Relaxed structures from a DFT study of these cases:
- C on Si's site with added H near the interface of pseudomorphic Si0.75Ge0.25 on Si(001)
- C on Si's site near the interface of pseudomorphic Si0.75Ge0.25 on Si(001)

They can include metastable forms and reference structures, such as a clean host or a free molecule. Learned potentials proposed many of the starting structures, and made any amorphous part.

A periodic cell (CGe30Si209, charge -2), relaxed in r2SCAN:
240
Lattice="12.174 0 0 0 12.174 0 0 0 32.9198" pbc="T T T"
Si 7.917 0.6 0.683
Si 11.565 1.857 0.688
Si 3.041 3.034 0.706
Si 6.682 4.288 0.684
Ge 10.346 5.476 0.712
Si 1.832 6.686 0.706
Si 5.472 7.928 0.7
Ge 9.123 9.137 0.71
Ge 0.631 10.311 0.688
Si 4.271 11.567 0.71
Ge 0.014 0.028 2.088
Si 3.661 1.217 2.08
Ge 7.312 2.444 2.083
Si 10.971 3.634 2.107
Si 2.409 4.851 2.061
Si 6.108 6.11 2.053
Si 9.751 7.311 2.121
Si 1.231 8.481 2.11
Si 4.857 9.739 2.087
Si 8.473 10.98 2.089
Ge 4.252 5.499 3.442
Si 7.912 6.711 3.441
Si 1.867 0.613 3.471
Si 5.472 1.799 3.465
Si 9.166 3.031 3.481
Si 0.606 4.277 3.463
Si 11.581 7.896 3.481
Si 3.041 9.138 3.471
Si 6.672 10.353 3.465
Ge 10.308 11.57 3.502
Si 6.09 0.004 4.846
Si 3.613 7.32 4.849
Si 7.297 8.516 4.798
Si 10.975 9.71 4.837
Si 2.468 10.976 4.832
Si 9.723 1.245 4.901
Ge 1.212 2.436 4.877
Ge 4.871 3.627 4.883
Ge 8.532 4.878 4.861
Si 0.005 6.077 4.864
Si 7.89 0.641 6.234
Si 1.824 6.683 6.236
Ge 5.482 7.885 6.22
Ge 9.136 9.081 6.214
Ge 0.623 10.369 6.234
Si 4.264 11.617 6.213
Si 11.538 1.827 6.284
Si 3.033 3.05 6.296
Si 6.707 4.253 6.276
Si 10.382 5.466 6.264
Si 3.659 1.226 7.636
Si 7.305 2.439 7.636
Si 2.43 4.878 7.638
Si 6.079 6.05 7.644
Si 9.721 7.248 7.634
Si 1.212 8.499 7.596
Ge 4.886 9.788 7.617
Ge 8.54 10.977 7.63
Si 0.003 0.028 7.66
Si 10.957 3.651 7.655
Si 1.839 0.628 9.011
Si 5.479 1.855 9.001
Si 9.124 3.034 9.017
Si 0.615 4.266 9.017
Si 4.261 5.441 9.011
Si 7.903 6.65 8.994
Ge 11.557 7.915 9.016
Ge 3.009 9.143 9.017
Si 6.714 10.36 9.025
Si 10.378 11.577 9.041
Ge 6.122 0.033 10.406
Si 9.732 1.213 10.389
Si 1.255 2.453 10.38
Si 4.865 3.64 10.411
Si 8.479 4.846 10.379
Si 0.025 6.075 10.401
Ge 3.66 7.268 10.431
Ge 7.312 8.503 10.4
Si 10.954 9.761 10.427
Si 2.387 10.983 10.399
Si 7.956 0.641 11.821
Ge 11.592 1.797 11.767
Si 3.043 3.043 11.793
Si 6.682 4.264 11.788
Ge 10.319 5.512 11.755
Si 1.808 6.671 11.813
Si 5.498 7.873 11.825
Si 9.139 9.162 11.799
Si 0.611 10.339 11.788
Ge 4.232 11.57 11.799
Si 1.239 8.521 13.147
Si 3.605 1.222 13.188
Si 7.33 2.471 13.168
Ge 10.955 3.662 13.196
Si 2.448 4.863 13.171
Si 6.084 6.068 13.201
Si 9.698 7.339 13.164
Ge 4.893 9.702 13.229
Si 8.53 10.971 13.175
Si 0.012 12.13 13.182
Ge 5.477 1.83 14.55
Si 0.65 4.253 14.538
Ge 11.555 7.946 14.537
Si 10.353 11.559 14.534
Si 1.818 0.54 14.564
Si 9.104 3.105 14.585
Si 4.241 5.491 14.572
Si 7.909 6.707 14.557
Si 3.017 9.099 14.582
Si 6.757 10.345 14.599
Ge 9.715 1.226 15.923
Ge 1.233 2.412 15.931
Si 4.878 3.686 15.941
Ge 0.028 6.065 15.947
Si 10.938 9.776 15.946
Si 6.079 12.147 15.944
Si 8.543 4.935 15.973
Si 3.622 7.308 15.971
Si 7.348 8.507 15.968
Si 2.402 10.895 15.968
Si 7.877 0.592 17.314
Si 11.557 1.829 17.32
Si 3.079 3.057 17.31
Si 6.71 4.283 17.295
Si 5.483 7.919 17.286
Si 4.239 11.547 17.289
Si 10.37 5.532 17.379
Si 1.803 6.734 17.389
Si 9.189 9.1 17.36
Si 0.564 10.294 17.362
Si 3.654 1.213 18.649
Si 7.305 2.44 18.65
Si 10.966 3.658 18.662
Si 2.465 4.881 18.663
Si 6.154 6.119 18.654
Si 4.799 9.712 18.651
Si 8.492 10.935 18.656
Si 12.156 12.168 18.655
Si 10.004 7.394 18.844
Si 0.955 8.44 18.845
Si 1.806 0.647 20.004
Si 5.48 1.827 20.009
Si 9.148 3.006 20.012
Si 0.593 4.37 20.002
Si 4.304 5.509 20.012
Si 8.019 6.718 20.014
C 11.567 7.914 20.001
Si 2.938 9.119 20.015
Si 6.654 10.316 20.009
Si 10.36 11.455 20
Si 12.09 6.357 21.166
Si 11.039 9.47 21.168
Si 9.759 1.147 21.356
Si 1.196 2.503 21.354
Si 4.873 3.662 21.362
Si 8.531 4.851 21.362
Si 3.648 7.326 21.368
Si 7.306 8.503 21.371
Si 2.426 10.982 21.364
Si 6.088 12.164 21.36
Si 10.378 5.543 22.641
Si 1.766 6.74 22.647
Si 9.19 9.091 22.649
Si 0.579 10.287 22.641
Si 7.922 0.593 22.713
Si 11.566 1.827 22.705
Si 3.036 3.061 22.71
Si 6.7 4.259 22.72
Si 5.477 7.915 22.726
Si 4.26 11.572 22.719
Si 10.973 3.692 24.02
Si 2.391 4.9 24.027
Si 8.564 10.928 24.032
Si 12.158 12.136 24.021
Si 3.648 1.227 24.068
Si 7.311 2.428 24.068
Si 6.081 6.085 24.078
Si 9.733 7.298 24.069
Si 1.223 8.53 24.068
Si 4.875 9.744 24.077
Si 1.814 0.586 25.401
Si 5.479 1.827 25.427
Si 9.145 3.07 25.402
Si 0.603 4.267 25.419
Si 4.231 5.489 25.407
Si 7.911 6.695 25.435
Si 11.565 7.915 25.425
Si 3.047 9.135 25.433
Si 6.725 10.339 25.41
Si 10.355 11.565 25.422
Si 9.75 1.233 26.769
Si 1.21 2.425 26.766
Si 4.855 3.659 26.773
Si 8.519 4.868 26.791
Si 12.17 6.089 26.79
Si 3.649 7.306 26.79
Si 7.31 8.522 26.793
Si 10.961 9.741 26.79
Si 2.437 10.959 26.79
Si 6.101 12.168 26.776
Si 7.92 0.62 28.137
Si 11.569 1.832 28.148
Si 3.038 3.038 28.137
Si 6.684 4.262 28.144
Si 5.48 7.912 28.148
Si 4.27 11.566 28.145
Si 10.345 5.477 28.154
Si 1.825 6.698 28.152
Si 9.135 9.136 28.155
Si 0.614 10.35 28.153
Si 0.006 0.005 29.513
Si 3.656 1.22 29.511
Si 7.297 2.435 29.51
Si 10.958 3.654 29.521
Si 2.434 4.866 29.507
Si 6.08 6.085 29.513
Si 9.735 7.303 29.514
Si 1.222 8.525 29.518
Si 4.873 9.737 29.508
Si 8.526 10.969 29.511
Si 1.833 0.612 30.879
Si 5.476 1.829 30.886
Si 9.123 3.042 30.877
Si 0.617 4.264 30.881
Si 4.256 5.478 30.883
Si 7.904 6.699 30.874
Si 11.565 7.91 30.871
Si 3.055 9.127 30.879
Si 6.696 10.355 30.872
Si 10.354 11.578 30.875
Si 6.088 -0.001 32.248
Si 1.223 2.437 32.246
Si 8.497 4.867 32.23
Si 0.021 6.096 32.239
Si 7.277 8.519 32.231
Si 10.954 9.738 32.213
Si 2.474 10.962 32.232
Si 9.743 1.222 32.25
Si 4.859 3.653 32.254
Si 3.651 7.303 32.257

A periodic cell (CGe30Si209, charge -1, net moment 1 μB), relaxed in r2SCAN:
240
Lattice="12.174 0 0 0 12.174 0 0 0 32.9198" pbc="T T T"
Si 7.917 0.601 0.683
Si 11.566 1.856 0.687
Si 3.041 3.034 0.706
Si 6.683 4.288 0.685
Ge 10.346 5.476 0.712
Si 1.832 6.686 0.706
Si 5.472 7.927 0.7
Ge 9.123 9.137 0.71
Ge 0.631 10.312 0.688
Si 4.272 11.567 0.71
Ge 0.014 0.028 2.088
Si 3.661 1.217 2.081
Ge 7.312 2.445 2.083
Si 10.971 3.634 2.106
Si 2.409 4.851 2.062
Si 6.108 6.11 2.054
Si 9.751 7.311 2.12
Si 1.232 8.481 2.109
Si 4.858 9.739 2.086
Si 8.474 10.98 2.089
Ge 4.252 5.499 3.442
Si 7.912 6.711 3.442
Si 1.866 0.613 3.471
Si 5.471 1.799 3.465
Si 9.165 3.03 3.481
Si 0.606 4.277 3.464
Si 11.582 7.896 3.481
Si 3.042 9.137 3.47
Si 6.672 10.354 3.465
Ge 10.308 11.569 3.501
Si 6.089 0.004 4.847
Si 3.613 7.32 4.849
Si 7.296 8.516 4.799
Si 10.974 9.71 4.837
Si 2.467 10.975 4.832
Si 9.722 1.244 4.902
Ge 1.211 2.436 4.877
Ge 4.87 3.627 4.884
Ge 8.532 4.878 4.861
Si 0.005 6.078 4.864
Si 7.889 0.641 6.235
Si 1.824 6.683 6.236
Ge 5.481 7.885 6.219
Ge 9.136 9.081 6.214
Ge 0.622 10.369 6.234
Si 4.263 11.617 6.213
Si 11.536 1.827 6.284
Si 3.032 3.05 6.296
Si 6.707 4.253 6.275
Si 10.382 5.465 6.263
Si 3.658 1.226 7.636
Si 7.303 2.439 7.636
Si 2.429 4.878 7.639
Si 6.078 6.051 7.643
Si 9.72 7.249 7.633
Si 1.211 8.499 7.597
Ge 4.885 9.788 7.617
Ge 8.539 10.976 7.63
Si 0.003 0.028 7.66
Si 10.956 3.651 7.655
Si 1.838 0.628 9.012
Si 5.478 1.855 9.002
Si 9.123 3.034 9.018
Si 0.613 4.265 9.018
Si 4.26 5.441 9.012
Si 7.902 6.65 8.993
Ge 11.556 7.915 9.016
Ge 3.008 9.143 9.017
Si 6.713 10.359 9.024
Si 10.376 11.577 9.04
Ge 6.121 0.032 10.406
Si 9.731 1.213 10.389
Si 1.253 2.452 10.381
Si 4.863 3.64 10.411
Si 8.478 4.847 10.38
Si 0.024 6.075 10.401
Ge 3.659 7.268 10.43
Ge 7.312 8.503 10.399
Si 10.954 9.761 10.427
Si 2.386 10.982 10.4
Si 7.955 0.64 11.821
Ge 11.59 1.797 11.768
Si 3.042 3.042 11.793
Si 6.68 4.264 11.788
Ge 10.318 5.511 11.755
Si 1.807 6.671 11.812
Si 5.498 7.873 11.823
Si 9.138 9.162 11.798
Si 0.61 10.339 11.788
Ge 4.231 11.569 11.799
Si 1.239 8.521 13.147
Si 3.605 1.222 13.188
Si 7.329 2.471 13.168
Ge 10.955 3.662 13.196
Si 2.447 4.862 13.171
Si 6.082 6.069 13.202
Si 9.698 7.34 13.164
Ge 4.893 9.702 13.229
Si 8.529 10.971 13.175
Si 0.011 12.131 13.183
Ge 5.476 1.83 14.549
Si 0.648 4.253 14.538
Ge 11.554 7.946 14.536
Si 10.352 11.559 14.535
Si 1.817 0.541 14.565
Si 9.104 3.105 14.585
Si 4.239 5.49 14.574
Si 7.908 6.708 14.557
Si 3.017 9.099 14.581
Si 6.756 10.345 14.599
Ge 9.715 1.226 15.924
Ge 1.233 2.412 15.931
Si 4.878 3.686 15.942
Ge 0.027 6.065 15.946
Si 10.938 9.776 15.945
Si 6.078 12.147 15.944
Si 8.542 4.935 15.972
Si 3.621 7.309 15.972
Si 7.349 8.507 15.969
Si 2.402 10.895 15.966
Si 7.876 0.593 17.314
Si 11.557 1.829 17.319
Si 3.079 3.056 17.31
Si 6.71 4.283 17.295
Si 5.483 7.918 17.286
Si 4.239 11.547 17.289
Si 10.37 5.53 17.378
Si 1.801 6.732 17.389
Si 9.19 9.101 17.361
Si 0.564 10.295 17.36
Si 3.654 1.213 18.649
Si 7.306 2.44 18.651
Si 10.966 3.658 18.662
Si 2.466 4.881 18.664
Si 6.154 6.119 18.653
Si 4.8 9.713 18.65
Si 8.492 10.936 18.656
Si 12.156 12.168 18.655
Si 10.005 7.393 18.844
Si 0.957 8.442 18.844
Si 1.806 0.647 20.004
Si 5.48 1.826 20.01
Si 9.148 3.006 20.012
Si 0.594 4.369 20.001
Si 4.304 5.508 20.013
Si 8.018 6.717 20.014
C 11.567 7.914 20
Si 2.939 9.119 20.015
Si 6.654 10.317 20.009
Si 10.36 11.456 20
Si 12.091 6.356 21.166
Si 11.041 9.471 21.167
Si 9.759 1.148 21.357
Si 1.197 2.502 21.354
Si 4.874 3.662 21.362
Si 8.531 4.851 21.362
Si 3.65 7.326 21.368
Si 7.306 8.504 21.37
Si 2.427 10.982 21.363
Si 6.088 12.165 21.36
Si 10.378 5.542 22.641
Si 1.766 6.741 22.646
Si 9.191 9.09 22.648
Si 0.58 10.287 22.641
Si 7.922 0.593 22.713
Si 11.566 1.826 22.705
Si 3.036 3.061 22.71
Si 6.7 4.259 22.721
Si 5.478 7.915 22.726
Si 4.26 11.572 22.719
Si 10.974 3.691 24.021
Si 2.391 4.9 24.027
Si 8.567 10.928 24.031
Si 12.158 12.137 24.022
Si 3.648 1.227 24.068
Si 7.312 2.428 24.069
Si 6.082 6.085 24.078
Si 9.735 7.298 24.069
Si 1.223 8.531 24.069
Si 4.876 9.745 24.077
Si 1.814 0.586 25.401
Si 5.48 1.827 25.427
Si 9.145 3.07 25.402
Si 0.604 4.267 25.42
Si 4.231 5.49 25.406
Si 7.912 6.695 25.435
Si 11.566 7.915 25.425
Si 3.048 9.135 25.433
Si 6.726 10.338 25.408
Si 10.356 11.565 25.422
Si 9.75 1.233 26.77
Si 1.211 2.425 26.767
Si 4.855 3.659 26.772
Si 8.52 4.868 26.791
Si 12.171 6.089 26.791
Si 3.65 7.306 26.789
Si 7.311 8.523 26.793
Si 10.962 9.741 26.791
Si 2.438 10.96 26.79
Si 6.102 12.168 26.775
Si 7.92 0.62 28.137
Si 11.569 1.832 28.148
Si 3.039 3.037 28.137
Si 6.684 4.263 28.143
Si 5.48 7.912 28.147
Si 4.271 11.566 28.145
Si 10.345 5.477 28.154
Si 1.826 6.698 28.153
Si 9.136 9.136 28.155
Si 0.615 10.35 28.153
Si 0.007 0.005 29.512
Si 3.658 1.22 29.51
Si 7.297 2.436 29.51
Si 10.958 3.654 29.521
Si 2.435 4.866 29.507
Si 6.081 6.085 29.513
Si 9.736 7.304 29.515
Si 1.223 8.525 29.518
Si 4.874 9.737 29.508
Si 8.527 10.97 29.512
Si 1.834 0.611 30.878
Si 5.477 1.829 30.886
Si 9.124 3.043 30.877
Si 0.617 4.264 30.881
Si 4.256 5.478 30.883
Si 7.904 6.699 30.874
Si 11.566 7.91 30.871
Si 3.056 9.127 30.879
Si 6.696 10.355 30.872
Si 10.355 11.577 30.875
Si 6.088 -0.001 32.249
Si 1.224 2.437 32.246
Si 8.498 4.868 32.23
Si 0.022 6.097 32.239
Si 7.278 8.52 32.232
Si 10.955 9.738 32.214
Si 2.475 10.962 32.233
Si 9.743 1.222 32.25
Si 4.86 3.654 32.254
Si 3.651 7.303 32.257

A periodic cell (CGe30Si209), relaxed in r2SCAN:
240
Lattice="12.174 0 0 0 12.174 0 0 0 32.9198" pbc="T T T"
Si 7.916 0.6 0.684
Si 11.565 1.855 0.687
Si 3.041 3.033 0.707
Si 6.682 4.287 0.686
Ge 10.345 5.475 0.711
Si 1.832 6.685 0.706
Si 5.472 7.927 0.7
Ge 9.123 9.136 0.71
Ge 0.63 10.311 0.688
Si 4.271 11.567 0.71
Ge 0.014 0.027 2.088
Si 3.661 1.217 2.081
Ge 7.312 2.444 2.083
Si 10.971 3.633 2.106
Si 2.41 4.851 2.062
Si 6.108 6.11 2.054
Si 9.752 7.31 2.119
Si 1.232 8.482 2.108
Si 4.858 9.739 2.086
Si 8.474 10.979 2.088
Ge 4.252 5.498 3.443
Si 7.913 6.71 3.442
Si 1.864 0.612 3.472
Si 5.471 1.799 3.466
Si 9.165 3.03 3.481
Si 0.605 4.276 3.464
Si 11.582 7.896 3.48
Si 3.042 9.137 3.47
Si 6.672 10.353 3.465
Ge 10.308 11.569 3.501
Si 6.09 0.004 4.848
Si 3.614 7.321 4.849
Si 7.296 8.517 4.799
Si 10.975 9.711 4.837
Si 2.467 10.975 4.833
Si 9.722 1.244 4.902
Ge 1.211 2.436 4.878
Ge 4.871 3.627 4.884
Ge 8.533 4.878 4.861
Si 0.006 6.078 4.864
Si 7.889 0.641 6.235
Si 1.825 6.684 6.236
Ge 5.481 7.885 6.219
Ge 9.136 9.082 6.214
Ge 0.621 10.368 6.234
Si 4.263 11.616 6.213
Si 11.536 1.826 6.284
Si 3.032 3.05 6.295
Si 6.708 4.253 6.274
Si 10.383 5.465 6.262
Si 3.658 1.226 7.636
Si 7.304 2.439 7.637
Si 2.43 4.878 7.639
Si 6.079 6.051 7.642
Si 9.722 7.25 7.632
Si 1.212 8.5 7.597
Ge 4.885 9.788 7.617
Ge 8.539 10.976 7.629
Si 0.003 0.028 7.659
Si 10.956 3.652 7.655
Si 1.838 0.628 9.012
Si 5.478 1.854 9.002
Si 9.123 3.034 9.019
Si 0.614 4.266 9.018
Si 4.261 5.442 9.012
Si 7.903 6.651 8.993
Ge 11.556 7.916 9.016
Ge 3.009 9.143 9.017
Si 6.713 10.359 9.024
Si 10.377 11.577 9.04
Ge 6.121 0.032 10.406
Si 9.732 1.213 10.39
Si 1.253 2.453 10.381
Si 4.864 3.641 10.411
Si 8.479 4.848 10.381
Si 0.025 6.077 10.401
Ge 3.661 7.269 10.43
Ge 7.314 8.504 10.399
Si 10.955 9.762 10.427
Si 2.388 10.983 10.4
Si 7.955 0.64 11.82
Ge 11.591 1.797 11.768
Si 3.042 3.042 11.792
Si 6.679 4.265 11.789
Ge 10.319 5.512 11.755
Si 1.808 6.672 11.811
Si 5.499 7.874 11.822
Si 9.139 9.162 11.798
Si 0.61 10.34 11.788
Ge 4.232 11.57 11.798
Si 1.239 8.521 13.148
Si 3.606 1.222 13.188
Si 7.329 2.471 13.167
Ge 10.955 3.662 13.196
Si 2.447 4.863 13.171
Si 6.081 6.071 13.203
Si 9.699 7.34 13.164
Ge 4.895 9.703 13.228
Si 8.53 10.972 13.176
Si 0.011 12.132 13.183
Ge 5.477 1.83 14.549
Si 0.648 4.253 14.538
Ge 11.554 7.946 14.537
Si 10.353 11.56 14.535
Si 1.817 0.543 14.565
Si 9.105 3.104 14.585
Si 4.238 5.491 14.575
Si 7.908 6.708 14.557
Si 3.018 9.1 14.581
Si 6.757 10.346 14.599
Ge 9.716 1.226 15.924
Ge 1.233 2.413 15.931
Si 4.879 3.685 15.941
Ge 0.026 6.066 15.946
Si 10.939 9.776 15.945
Si 6.079 12.148 15.943
Si 8.541 4.935 15.972
Si 3.62 7.311 15.973
Si 7.35 8.508 15.969
Si 2.403 10.897 15.965
Si 7.877 0.593 17.314
Si 11.557 1.829 17.319
Si 3.079 3.056 17.309
Si 6.71 4.283 17.295
Si 5.483 7.918 17.286
Si 4.239 11.548 17.288
Si 10.368 5.53 17.377
Si 1.799 6.732 17.39
Si 9.191 9.101 17.361
Si 0.565 10.295 17.36
Si 3.654 1.214 18.65
Si 4.802 9.714 18.65
Si 7.305 2.441 18.651
Si 10.965 3.658 18.662
Si 2.466 4.88 18.664
Si 6.153 6.119 18.653
Si 8.493 10.937 18.656
Si 12.156 12.169 18.655
Si 10.005 7.393 18.844
Si 0.956 8.444 18.846
Si 1.806 0.647 20.004
Si 5.48 1.826 20.01
Si 9.147 3.006 20.012
Si 0.593 4.368 20.001
Si 4.304 5.507 20.013
Si 8.016 6.717 20.013
C 11.567 7.915 20.001
Si 2.941 9.119 20.015
Si 6.654 10.318 20.008
Si 10.36 11.457 20
Si 12.09 6.357 21.165
Si 11.043 9.472 21.165
Si 9.758 1.15 21.357
Si 1.196 2.501 21.354
Si 4.873 3.661 21.363
Si 8.53 4.852 21.362
Si 3.65 7.325 21.367
Si 7.306 8.505 21.369
Si 2.428 10.982 21.363
Si 6.088 12.166 21.36
Si 10.377 5.542 22.642
Si 1.765 6.742 22.645
Si 9.192 9.088 22.646
Si 0.581 10.288 22.642
Si 7.922 0.593 22.714
Si 11.565 1.826 22.705
Si 3.036 3.06 22.711
Si 6.7 4.258 22.721
Si 5.478 7.914 22.725
Si 4.26 11.572 22.719
Si 10.973 3.691 24.022
Si 2.389 4.9 24.026
Si 8.568 10.928 24.03
Si 12.158 12.138 24.023
Si 3.648 1.227 24.069
Si 7.311 2.428 24.069
Si 6.082 6.085 24.078
Si 9.735 7.298 24.069
Si 1.223 8.531 24.069
Si 4.876 9.745 24.077
Si 1.813 0.586 25.401
Si 5.479 1.827 25.427
Si 9.145 3.068 25.402
Si 0.603 4.266 25.42
Si 4.23 5.49 25.404
Si 7.912 6.694 25.435
Si 11.565 7.915 25.425
Si 3.048 9.135 25.433
Si 6.727 10.337 25.406
Si 10.355 11.565 25.423
Si 9.75 1.234 26.771
Si 1.21 2.425 26.767
Si 4.854 3.659 26.772
Si 8.52 4.868 26.791
Si 12.171 6.089 26.791
Si 3.649 7.306 26.789
Si 7.311 8.522 26.792
Si 10.961 9.741 26.791
Si 2.438 10.96 26.789
Si 6.103 12.168 26.773
Si 7.919 0.619 28.138
Si 11.569 1.831 28.149
Si 3.038 3.037 28.138
Si 6.682 4.262 28.143
Si 5.48 7.911 28.147
Si 4.272 11.564 28.143
Si 10.345 5.477 28.155
Si 1.825 6.697 28.153
Si 9.135 9.136 28.156
Si 0.614 10.349 28.153
Si 0.007 0.004 29.512
Si 3.658 1.219 29.51
Si 7.296 2.436 29.51
Si 10.958 3.653 29.522
Si 2.435 4.866 29.508
Si 6.08 6.085 29.512
Si 9.736 7.303 29.515
Si 1.222 8.524 29.518
Si 4.874 9.736 29.507
Si 8.526 10.969 29.512
Si 1.833 0.61 30.878
Si 5.476 1.828 30.886
Si 9.123 3.042 30.876
Si 0.617 4.263 30.881
Si 4.256 5.477 30.882
Si 7.904 6.697 30.873
Si 11.565 7.909 30.871
Si 3.056 9.126 30.878
Si 6.695 10.354 30.872
Si 10.354 11.576 30.875
Si 1.224 2.437 32.246
Si 8.497 4.867 32.231
Si 0.021 6.097 32.24
Si 7.278 8.519 32.233
Si 10.955 9.738 32.215
Si 2.474 10.962 32.233
Si 6.088 12.173 32.249
Si 9.742 1.221 32.25
Si 4.859 3.654 32.255
Si 3.651 7.303 32.257
